Calculated properties

crystal, space group, method, remark, result
Sn₂SeS₃, Pm, r2SCAN+rVV10 and r2SCAN, signs depend on the cell's orientation, piezoelectric coefficient e31 0.00 C/m2; piezoelectric coefficient e32 0.07 C/m2; piezoelectric coefficient e33 -0.07 C/m2; piezoelectric coefficient e35 0.03 C/m2
ZnIn2Te4, P-42m, r2SCAN+rVV10 and r2SCAN, signs depend on the cell's orientation, piezoelectric coefficient e14 0.15 C/m2; piezoelectric coefficient e36 0.17 C/m2
AgInSiS₄, I4̄, r2SCAN, signs depend on the cell's orientation, piezoelectric coefficient e14 -0.20 C/m2; piezoelectric coefficient e15 -0.11 C/m2; piezoelectric coefficient e31 0.10 C/m2; piezoelectric coefficient e36 -0.29 C/m2
Rb₃SmP₂S₈, P2₁, r2SCAN+rVV10 and r2SCAN, signs depend on the cell's orientation, piezoelectric coefficient e14 0.00 C/m2; piezoelectric coefficient e16 0.01 C/m2; piezoelectric coefficient e21 -0.05 C/m2; piezoelectric coefficient e22 -0.17 C/m2; piezoelectric coefficient e23 0.06 C/m2; piezoelectric coefficient e25 -0.04 C/m2
BaFe₂S₃, Pm, r2SCAN and PBEsol+U, signs depend on the cell's orientation, piezoelectric coefficient e11 0.08 C/m2; piezoelectric coefficient e12 0.01 C/m2; piezoelectric coefficient e13 -0.05 C/m2; piezoelectric coefficient e15 -0.01 C/m2; piezoelectric coefficient e24 -0.06 C/m2; piezoelectric coefficient e26 0.07 C/m2
ZnInGaSe₂S₂, P1, r2SCAN, signs depend on the cell's orientation, piezoelectric coefficient e21 0.00 C/m2; piezoelectric coefficient e22 0.01 C/m2; piezoelectric coefficient e23 0.01 C/m2; piezoelectric coefficient e24 0.07 C/m2; piezoelectric coefficient e25 0.14 C/m2; piezoelectric coefficient e26 -0.01 C/m2
BaGa₂GeS₆, P1, r2SCAN, signs depend on the cell's orientation, piezoelectric coefficient e11 0.00 C/m2; piezoelectric coefficient e12 0.02 C/m2; piezoelectric coefficient e13 -0.04 C/m2; piezoelectric coefficient e14 0.18 C/m2; piezoelectric coefficient e15 0.28 C/m2; piezoelectric coefficient e16 -0.04 C/m2
BaLaCrO₄, I4mm, r2SCAN+U and HSE06, signs depend on the cell's orientation, piezoelectric coefficient e15 0.93 C/m2; piezoelectric coefficient e31 0.18 C/m2; piezoelectric coefficient e33 0.03 C/m2
Mg₄MnSe₅, Cm, r2SCAN+rVV10 and HSE06, signs depend on the cell's orientation, piezoelectric coefficient e11 0.23 C/m2; piezoelectric coefficient e12 -0.09 C/m2; piezoelectric coefficient e13 -0.14 C/m2; piezoelectric coefficient e15 0.09 C/m2; piezoelectric coefficient e24 -0.21 C/m2; piezoelectric coefficient e26 -0.10 C/m2
ZnBe₂Te₃, Cc, r2SCAN, signs depend on the cell's orientation, piezoelectric coefficient e11 0.14 C/m2; piezoelectric coefficient e12 -0.14 C/m2; piezoelectric coefficient e13 0.00 C/m2; piezoelectric coefficient e15 0.10 C/m2; piezoelectric coefficient e24 0.09 C/m2; piezoelectric coefficient e26 -0.13 C/m2
W₃MoS₈, P6̄m2, r2SCAN+rVV10 and r2SCAN, signs depend on the cell's orientation, piezoelectric coefficient e22 -0.04 C/m2
Ca₄O(PO₄)₂, P2₁, r2SCAN, signs depend on the cell's orientation, piezoelectric coefficient e34 -0.06 C/m2; piezoelectric coefficient e36 0.05 C/m2